DFT results

V6MoSe14 (R3)
functional: r2SCAN+D4
ρ: 5.75 g/cm³
decomposition energy ΔEd (compound minus competing phases): 24 meV/atom

cubic pyrochlore Cd2Re2O7
functional: r2SCAN+rVV10
ρ: 8.88 g/cm³
decomposition energy ΔEd (compound minus competing phases): -3 meV/atom
cohesive energy (E_coh): 5.10 eV atom⁻¹
N(EF): 0.24 per eV per atom
expt.: density 8.82 g/cm³ (pyrochlore, single crystal, pycnometry)

ScAl2Ge (I4/mmm)
functional: DFT-r2SCAN
ρ: 4.11 g/cm³
decomposition energy ΔEd (compound minus competing phases): 44 meV/atom
cohesive energy (E_coh): 4.21 eV atom⁻¹
N(EF): 0.26 per eV per atom

Sc6SiSe5 (C2/m)
functional: DFT-r2SCAN
ρ: 4.67 g/cm³
decomposition energy ΔEd (compound minus competing phases): -7 meV/atom
cohesive energy (E_coh): 5.16 eV atom⁻¹
N(EF): 0.50 per eV per atom